PBEsol on rescaled r2SCAN geometries run on Ni2Al3 [P-3m1], free-standing 0.74 nm diameter [10-10] nanowire, 22 atoms per repeat, as Al14Ni8, 300 K, current along the wire (remark: not checked against measurements; partly reconstructed from the ideal cut; a lower structure may have been missed) finished: ballistic conductance (Fermi level shifted by -0.2 eV) = 2.73 G₀, ballistic conductance (Fermi level shifted by -0.1 eV) = 2.70 G₀, ballistic conductance (Fermi level shifted by +0.1 eV) = 2.41 G₀, ballistic conductance (Fermi level shifted by +0.2 eV) = 2.97 G₀
RPBE on rescaled r2SCAN geometries run on RuSi (ruthenium monosilicide) [Pm-3m], isolated [110] wire in vacuum, 0.96 nm in diameter,, 24 atoms per unit cell, composition Ru12Si12, T = 300 K, transport along the wire axis (remark: not checked against measurements) finished: ballistic conductance = 6.95 G₀, ballistic conductance per cross-sectional area = 0.731 ×10¹⁵ S/m², ratio to the bulk's ballistic conductance per area = 1.66, ratio to the bulk's conductivity (at the same constant relaxation time) = 0.882
RPBE on rescaled r2SCAN geometries run on TiSi2 [Fddd], free-standing 0.43 nm diameter [001] nanowire, with a the shortest axis and c the longest, 9 atoms per repeat, as Ti3Si6, 300 K, current along the wire (remark: not checked against measurements; partly reconstructed from the ideal cut; gapped, so only thermal carriers conduct and the value is very unsure) finished: ballistic conductance = 0.322 G₀, ballistic conductance per cross-sectional area = 0.165 ×10¹⁵ S/m², ratio to the bulk's ballistic conductance per area = 0.313, ratio to the bulk's conductivity (at the same constant relaxation time) = 0.0867, share of the ballistic conductance in the majority spin channel = 67 %
r²SCAN run on TiN [Fm-3m], free-standing 0.63 nm diameter [111] nanowire, 24 atoms per repeat, as Ti12N12, 300 K, current along the wire (remark: not checked against measurements; magnetic here, unlike the bulk, perhaps spuriously; another spin state competes) finished: ballistic conductance = 1.51 G₀, ballistic conductance per cross-sectional area = 0.376 ×10¹⁵ S/m², ratio to the bulk's ballistic conductance per area = 0.286, ratio to the bulk's conductivity (at the same constant relaxation time) = 0.113, share of the ballistic conductance in the majority spin channel = 34 %
r²SCAN run on Mo3Al [Pm-3n], isolated [110] wire in vacuum, 0.44 nm in diameter,, 7 atoms per unit cell, composition Al2Mo5, T = 300 K, transport along the wire axis (remark: not checked against measurements; magnetic here, unlike the bulk, perhaps spuriously; functionals differ widely on its moments; gapped, so only thermal carriers conduct and the value is very unsure) finished: ballistic conductance = 0.0228 G₀, ballistic conductance per cross-sectional area = 0.0116 ×10¹⁵ S/m², ratio to the bulk's ballistic conductance per area = 0.0234, ratio to the bulk's conductivity (at the same constant relaxation time) = 0.0047
r²SCAN run on Ni2Si (dinickel silicide) [Pnma], isolated [100] wire in vacuum, 0.47 nm in diameter,, 8 atoms per unit cell, composition Ni5Si3, T = 300 K, transport along the wire axis (remark: not checked against measurements; magnetic here, unlike the bulk, perhaps spuriously; functionals differ widely on its moments) finished: ballistic conductance (Fermi level shifted by -0.2 eV) = 2.29 G₀, ballistic conductance (Fermi level shifted by -0.1 eV) = 1.44 G₀, ballistic conductance (Fermi level shifted by +0.1 eV) = 1.81 G₀, ballistic conductance (Fermi level shifted by +0.2 eV) = 2.21 G₀
PBEsol on rescaled r2SCAN geometries run on Ti (titanium) [P63/mmc], isolated [2-1-10] wire in vacuum, 1.03 nm in diameter,, temperature 300 K, axial current flow, 14 atoms in the 1D unit cell (remark: not checked against measurements; a lower magnetic state may have been missed) finished: ballistic conductance = 8.68 G₀, ballistic conductance per cross-sectional area = 0.834 ×10¹⁵ S/m², ratio to the bulk's ballistic conductance per area = 1.28, ratio to the bulk's conductivity (at the same constant relaxation time) = 0.853, share of the ballistic conductance in the majority spin channel = 57 %
r²SCAN run on TaSi2 (tantalum disilicide) [P6222], isolated [0001] wire in vacuum, 1 nm in diameter,, 36 atoms per unit cell, composition Ta12Si24, T = 300 K, transport along the wire axis (remark: not checked against measurements; partly reconstructed from the ideal cut) finished: ballistic conductance (Fermi level shifted by -0.2 eV) = 2.09 G₀, ballistic conductance (Fermi level shifted by -0.1 eV) = 2.57 G₀, ballistic conductance (Fermi level shifted by +0.1 eV) = 2.00 G₀, ballistic conductance (Fermi level shifted by +0.2 eV) = 2.73 G₀
RPBE on rescaled r2SCAN geometries run on PdSi (palladium monosilicide) [Pnma], isolated [100] wire in vacuum, 0.73 nm in diameter,, 16 atoms per unit cell, composition Pd8Si8, T = 300 K, transport along the wire axis (remark: not checked against measurements; partly reconstructed from the ideal cut) finished: ballistic conductance = 3.67 G₀, ballistic conductance per cross-sectional area = 0.655 ×10¹⁵ S/m², ratio to the bulk's ballistic conductance per area = 1.13, ratio to the bulk's conductivity (at the same constant relaxation time) = 0.525
PBEsol + non-self-consistent spin-orbit coupling on rescaled r2SCAN geometries run on Mo2N (dimolybdenum nitride) [I41/amd], isolated [100] wire in vacuum, 0.93 nm in diameter,, 24 atoms per unit cell, composition Mo16N8, T = 300 K, transport along the wire axis (remark: not checked against measurements) finished: ballistic conductance = 5.05 G₀, ballistic conductance per cross-sectional area = 0.587 ×10¹⁵ S/m², ratio to the bulk's ballistic conductance per area = 0.624, ratio to the bulk's conductivity (at the same constant relaxation time) = 0.487
RPBE on rescaled r2SCAN geometries run on TaN (tantalum nitride) [Fm-3m], isolated [100] wire in vacuum, 0.61 nm in diameter,, 12 atoms per unit cell, composition Ta6N6, T = 300 K, transport along the wire axis (remark: not checked against measurements; partly reconstructed from the ideal cut) finished: ballistic conductance = 4.19 G₀, ballistic conductance per cross-sectional area = 1.10 ×10¹⁵ S/m², ratio to the bulk's ballistic conductance per area = 0.757, ratio to the bulk's conductivity (at the same constant relaxation time) = 0.647
r²SCAN run on ScAl [Pm-3m], isolated [111] wire in vacuum, 1.26 nm in diameter,, 38 atoms per unit cell, composition Al19Sc19, T = 300 K, transport along the wire axis (remark: not checked against measurements; partly reconstructed from the ideal cut; magnetic here, unlike the bulk, perhaps spuriously; functionals differ widely on its moments) finished: ballistic conductance = 4.14 G₀, ballistic conductance per cross-sectional area = 0.257 ×10¹⁵ S/m², ratio to the bulk's ballistic conductance per area = 0.675, ratio to the bulk's conductivity (at the same constant relaxation time) = 0.275, share of the ballistic conductance in the majority spin channel = 60 %
r²SCAN run on Ru2Al3 [I4/mmm], free-standing 1.21 nm diameter [110] nanowire, 37 atoms per repeat, as Al22Ru15, 300 K, current along the wire (remark: not checked against measurements; magnetic here, unlike the bulk, perhaps spuriously; functionals differ widely on its moments) finished: ballistic conductance (Fermi level shifted by -0.2 eV) = 4.63 G₀, ballistic conductance (Fermi level shifted by -0.1 eV) = 4.90 G₀, ballistic conductance (Fermi level shifted by +0.1 eV) = 6.12 G₀, ballistic conductance (Fermi level shifted by +0.2 eV) = 6.08 G₀
r²SCAN run on OsSi [Pm-3m], free-standing 0.47 nm diameter [100] nanowire, 4 atoms per repeat, as Os2Si2, 300 K, current along the wire (remark: not checked against measurements; magnetic here, unlike the bulk, perhaps spuriously; another spin state competes) finished: ballistic conductance = 3.21 G₀, ballistic conductance per cross-sectional area = 1.44 ×10¹⁵ S/m², ratio to the bulk's ballistic conductance per area = 3.32, ratio to the bulk's conductivity (at the same constant relaxation time) = 1.87, share of the ballistic conductance in the majority spin channel = 53 %
PBEsol on rescaled r2SCAN geometries run on W2N (ditungsten nitride) [I41/amd], isolated [001] wire in vacuum, 0.48 nm in diameter,, 12 atoms per unit cell, composition W8N4, T = 300 K, transport along the wire axis (remark: not checked against measurements; functionals differ widely on its moments; gapped, so only thermal carriers conduct and the value is very unsure) finished: ballistic conductance = 0.873 G₀, ballistic conductance per cross-sectional area = 0.370 ×10¹⁵ S/m², ratio to the bulk's ballistic conductance per area = 0.497, ratio to the bulk's conductivity (at the same constant relaxation time) = 0.151, share of the ballistic conductance in the better-conducting spin channel = 50 %
PBEsol on rescaled r2SCAN geometries run on Al3Zr (zirconium trialuminide) [I4/mmm], isolated [100] wire in vacuum, 0.47 nm in diameter,, D0_23, 4-atom axial repeat (Al3Zr), T = 300 K, axial transport (remark: not checked against measurements; functionals differ widely on its moments) finished: ballistic conductance = 2.97 G₀, ballistic conductance per cross-sectional area = 1.34 ×10¹⁵ S/m², ratio to the bulk's ballistic conductance per area = 3.04, ratio to the bulk's conductivity (at the same constant relaxation time) = 2.08
PBEsol on rescaled r2SCAN geometries run on Re (rhenium) [P63/mmc], isolated [2-1-10] wire in vacuum, 0.64 nm in diameter,, temperature 300 K, axial current flow, 6 atoms in the 1D unit cell (remark: not checked against measurements) finished: ballistic conductance (Fermi level shifted by -0.2 eV) = 5.14 G₀, ballistic conductance (Fermi level shifted by -0.1 eV) = 5.05 G₀, ballistic conductance (Fermi level shifted by +0.1 eV) = 5.77 G₀, ballistic conductance (Fermi level shifted by +0.2 eV) = 5.04 G₀
RPBE on rescaled r2SCAN geometries run on Al3Ti (titanium trialuminide) [I4/mmm], isolated [110] wire in vacuum, 0.47 nm in diameter,, D0₂₂ structure, 6 atoms per repeat, Al4Ti2, 300 K, current along the wire axis (remark: not checked against measurements; partly reconstructed from the ideal cut; gapped, so only thermal carriers conduct and the value is very unsure) finished: ballistic conductance = 0.0472 G₀, ballistic conductance per cross-sectional area = 0.0205 ×10¹⁵ S/m², ratio to the bulk's ballistic conductance per area = 0.0429, ratio to the bulk's conductivity (at the same constant relaxation time) = 0.0120
PBEsol + non-self-consistent spin-orbit coupling on rescaled r2SCAN geometries run on ZrSi2 [Cmcm], free-standing 1.32 nm diameter [100] nanowire, 30 atoms per repeat, as Zr10Si20, 300 K, current along the wire (remark: not checked against measurements; partly reconstructed from the ideal cut) finished: ballistic conductance = 3.73 G₀, ballistic conductance per cross-sectional area = 0.216 ×10¹⁵ S/m², ratio to the bulk's ballistic conductance per area = 0.636, ratio to the bulk's conductivity (at the same constant relaxation time) = 0.251
PBEsol on rescaled r2SCAN geometries run on WC (tungsten carbide) [P-6m2], isolated [0001] wire in vacuum, 0.43 nm in diameter,, 4 atoms per unit cell, composition W2C2, T = 300 K, transport along the wire axis (remark: not checked against measurements; partly reconstructed from the ideal cut; a lower magnetic state may have been missed; another spin state competes) finished: ballistic conductance (Fermi level shifted by -0.2 eV) = 4.17 G₀, ballistic conductance (Fermi level shifted by -0.1 eV) = 3.26 G₀, ballistic conductance (Fermi level shifted by +0.1 eV) = 3.81 G₀, ballistic conductance (Fermi level shifted by +0.2 eV) = 3.09 G₀
PBEsol on rescaled r2SCAN geometries run on OsAl [Pm-3m], isolated [111] wire in vacuum, 0.57 nm in diameter,, 10 atoms per unit cell, composition Al5Os5, T = 300 K, transport along the wire axis (remark: not checked against measurements; partly reconstructed from the ideal cut; functionals differ widely on its moments) finished: ballistic conductance (Fermi level shifted by -0.2 eV) = 2.68 G₀, ballistic conductance (Fermi level shifted by -0.1 eV) = 2.27 G₀, ballistic conductance (Fermi level shifted by +0.1 eV) = 2.35 G₀, ballistic conductance (Fermi level shifted by +0.2 eV) = 1.86 G₀
RPBE on rescaled r2SCAN geometries run on Pt2Al3 [P-3m1], isolated [10-10] wire in vacuum, 0.75 nm in diameter,, 20 atoms per unit cell, composition Al12Pt8, T = 300 K, transport along the wire axis (remark: not checked against measurements; partly reconstructed from the ideal cut; a lower structure may have been missed) finished: ballistic conductance (Fermi level shifted by -0.2 eV) = 1.83 G₀, ballistic conductance (Fermi level shifted by -0.1 eV) = 1.84 G₀, ballistic conductance (Fermi level shifted by +0.1 eV) = 1.79 G₀, ballistic conductance (Fermi level shifted by +0.2 eV) = 1.49 G₀
r²SCAN run on VSi2 [P6222], free-standing 1.17 nm diameter [2-1-10] nanowire, 39 atoms per repeat, as V13Si26, 300 K, current along the wire (remark: not checked against measurements; partly reconstructed from the ideal cut; magnetic here, unlike the bulk, perhaps spuriously) finished: ballistic conductance = 3.91 G₀, ballistic conductance per cross-sectional area = 0.282 ×10¹⁵ S/m², ratio to the bulk's ballistic conductance per area = 0.691, ratio to the bulk's conductivity (at the same constant relaxation time) = 0.761, share of the ballistic conductance in the majority spin channel = 55 %
r²SCAN run on RhSi (rhodium silicide) [P213], isolated [111] wire in vacuum, 1.3 nm in diameter,, 84 atoms per unit cell, composition Rh42Si42, T = 300 K, transport along the wire axis (remark: not checked against measurements; partly reconstructed from the ideal cut) finished: ballistic conductance (Fermi level shifted by -0.2 eV) = 1.35 G₀, ballistic conductance (Fermi level shifted by -0.1 eV) = 1.83 G₀, ballistic conductance (Fermi level shifted by +0.1 eV) = 1.90 G₀, ballistic conductance (Fermi level shifted by +0.2 eV) = 1.69 G₀